First-principles data

| Crystal | System | Theory | Remark | Stable charge with the Fermi level at the VBM of orthorhombic Hf0.5Zr0.5O2 [e] | Stable charge with the Fermi level at the CBM of orthorhombic Hf0.5Zr0.5O2 [e] |
|---|---|---|---|---|---|
| an O vacancy with added NH near the interface of orthorhombic Hf0.5Zr0.5O2(100) on amorphous SiO2 | 0.3 Å into the orthorhombic Hf0.5Zr0.5O2 from interface 1 | TASK | one site in one model; shallow levels aren't counted; the passivant doesn't stay bonded at the defect; includes a wider rearrangement of the stack; its depth differs with its charge | 5 | -1 |
| an O vacancy near the interface of orthorhombic Hf0.5Zr0.5O2(100) on amorphous Al2O3 | 1.9 Å into the amorphous Al2O3 from interface 2, at a site bonded to 3 Al | HSE06 | one site in one model; shallow levels aren't counted; a lower structure may be missing | 2 | 0.00 |